Computed values

Formula	Symmetry	Theory	Result
titanium dioxide-II	#60	r²SCAN	temperature coefficient of the valence band edge at 300 K (fixed lattice) 0.29 meV/K; zero-point renormalization of the valence band maximum at fixed lattice parameters 229 meV; VB edge energy shift ΔE_v at 300 K excluding lattice expansion 263 meV
SiB3	Imma	r²SCAN	temperature derivative of the conduction band minimum energy at 300 K without thermal expansion -0.08 meV/K; ZPR_c at fixed lattice constants -36 meV; electron–phonon renormalisation of the conduction band minimum at 300 K with fixed lattice parameters -49 meV
Zn₂GeSiP₄	#82	r²SCAN	temperature derivative of the conduction band minimum energy at 300 K without thermal expansion -0.18 meV/K; ZPR_c at fixed lattice constants -45 meV; electron–phonon renormalisation of the conduction band minimum at 300 K with fixed lattice parameters -77 meV
NbO(PO4)	P4/n	r²SCAN	temperature derivative of the conduction band minimum energy at 300 K without thermal expansion -0.27 meV/K; ZPR_c at fixed lattice constants -346 meV; electron–phonon renormalisation of the conduction band minimum at 300 K with fixed lattice parameters -388 meV
Zn2SnO4	P4122	r²SCAN	temperature derivative of the conduction band minimum energy at 300 K without thermal expansion -0.20 meV/K; ZPR_c at fixed lattice constants -114 meV; electron–phonon renormalisation of the conduction band minimum at 300 K with fixed lattice parameters -146 meV
In4As3P	P-43m	r²SCAN	temperature derivative of the conduction band minimum energy at 300 K without thermal expansion -0.05 meV/K; ZPR_c at fixed lattice constants -8 meV; electron–phonon renormalisation of the conduction band minimum at 300 K with fixed lattice parameters -20 meV
Sn2P2S6	Pc	r²SCAN	temperature coefficient of the valence band edge at 300 K (fixed lattice) 0.41 meV/K; zero-point renormalization of the valence band maximum at fixed lattice parameters 79 meV; VB edge energy shift ΔE_v at 300 K excluding lattice expansion 171 meV
monoclinic SrBiO₃	-	r²SCAN	temperature derivative of the conduction band minimum energy at 300 K without thermal expansion -0.18 meV/K; ZPR_c at fixed lattice constants -110 meV; electron–phonon renormalisation of the conduction band minimum at 300 K with fixed lattice parameters -132 meV
Fe₂TiSi	#225	r²SCAN	temperature derivative of the conduction band minimum energy at 300 K without thermal expansion -0.11 meV/K; ZPR_c at fixed lattice constants -39 meV; electron–phonon renormalisation of the conduction band minimum at 300 K with fixed lattice parameters -57 meV
ZnTa2O6	P42/mnm	r²SCAN	temperature derivative of the conduction band minimum energy at 300 K without thermal expansion -0.13 meV/K; ZPR_c at fixed lattice constants -222 meV; electron–phonon renormalisation of the conduction band minimum at 300 K with fixed lattice parameters -216 meV
chalcopyrite silver indium selenide	-	r²SCAN	temperature coefficient of the valence band edge at 300 K (fixed lattice) -0.13 meV/K; zero-point renormalization of the valence band maximum at fixed lattice parameters 13 meV; VB edge energy shift ΔE_v at 300 K excluding lattice expansion -29 meV
6H-silicon carbide	-	r²SCAN	temperature coefficient of the valence band edge at 300 K (fixed lattice) 0.11 meV/K; zero-point renormalization of the valence band maximum at fixed lattice parameters 113 meV; VB edge energy shift ΔE_v at 300 K excluding lattice expansion 129 meV